alpha-B (+1.5% uniaxial strain along [1-100]) was studied in DFT-r2SCAN, where its average strain perpendicular to the loading direction equals -0.198 %.

BaSrHgAs₂ in P3m1 (+4.5% uniaxial strain along [1-100]) was studied in DFT-PBEsol, where its average strain perpendicular to the loading direction equals -1.638 %.

Within DFT-PBE, MnFe2CoNi8 in P4/mmm (-4.5% uniaxial strain along [001]) is found to have an average strain perpendicular to the loading direction of 1.856 %.

Fe2Co3Ni2 in I4mm (+1.2% uniaxial strain along [110]) was studied in DFT-PBE, where its average strain perpendicular to the loading direction equals -0.492 %.

Within DFT-PBEsol, TaMo₂N₃ in P-6m2 (-2% uniaxial strain along [0001]) is found to have an average strain perpendicular to the loading direction of 0.540 %.

In₆N₂As₃Sb in P3m1 (-2% uniaxial strain along [11-20]) was studied in DFT (LDA), where its average strain perpendicular to the loading direction equals 0.698 %.

Ag₄CuAl₅ in P-6m2 (-1.5% uniaxial strain along [0001]) was studied in DFT-PBEsol, where its average strain perpendicular to the loading direction equals 0.449 %.

CdCrSe2 in R3m (-1% uniaxial strain along [11-20]) was studied in DFT-PBEsol, where its average strain perpendicular to the loading direction equals 0.419 %.

Sc₂LuAlO₆ in P-6m2 (+1.5% uniaxial strain along [0001]) was studied in DFT-PBEsol, where its average strain perpendicular to the loading direction equals -0.361 %.

Within DFT-PBE, LaNdCuO₄ in I4mm (-2.4% uniaxial strain along [110]) is found to have an average strain perpendicular to the loading direction of 0.646 %.

Within DFT-PBEsol, Cs₄Au₆S₅ in P31m (-1.5% uniaxial strain along [11-20]) is found to have an average strain perpendicular to the loading direction of 0.666 %.

LiNbCl₆ in R-3 (-1.6% uniaxial strain along [0001]) was studied in DFT-PBEsol, where its average strain perpendicular to the loading direction equals 0.518 %.